| crystal | case | theory | result |
|---|---|---|---|
| the transition state of the gas-phase silylation YCl3 + SiH4 → Y(SiH3)Cl2 + HCl | singlet path | ωB97X-D3(BJ) | interatomic distance R(Y-Cl) of the cleaving bond 2.70 Å; Mayer bond order of the breaking Y–Cl bond 0.46; interatomic distance R(H-Si) of the cleaving bond 2.22 Å; Mayer bond order of the breaking H–Si bond 0.16; Y···Si separation in the nascent bond 2.91 Å; forming-bond Y-Si Mayer BO 0.72 |
| pre-reaction complex of the gas-phase ligand exchange YCl₃ + Al(CH₃)₃ → Y(CH₃)Cl₂ + Al(CH₃)₂Cl | in the singlet electronic state | ωB97X-D3(BJ) | yttrium–chlorine distance for the bond that the reaction cleaves 2.45 Å; Y-Cl Mayer bond order (bond broken by the reaction) 0.98; aluminum–carbon distance for the bond that the reaction cleaves 1.99 Å; Al-C Mayer bond order (bond broken by the reaction) 0.90; Y–C distance (bond formed in the reaction) 2.60 Å; MBO(Y–C) for the bond formed during the reaction 0.38 |
| formation of YCl₂ and HCl from YCl₃ and a free H atom via gas-phase abstraction | - | ωB97X-D3(BJ) | Y–Cl bond distance (reacting bond, first reactant) 2.43 Å; Mayer bond order of the reacting Y-Cl bond in the first reactant 1.02; Hirshfeld atomic charge on yttrium in reactant 1 0.87 e |
| the reactant complex of the gas-phase abstraction YCl3 + H → YCl2 + HCl | doublet | ωB97X-D3(BJ) | yttrium–chlorine distance for the bond that the reaction cleaves 2.50 Å; Y-Cl Mayer bond order (bond broken by the reaction) 0.83; H–Cl distance (bond formed in the reaction) 2.03 Å; MBO(H–Cl) for the bond formed during the reaction 0.23 |